Computed values

Formula, Symmetry, Method, Calculated excess of the least direct gap over the band gap in mBJ [eV]
Pb2GeS4, "C2/c, #15", mBJ, 0.16
RhGeSi2As3, "P1, #1", mBJ, 0.48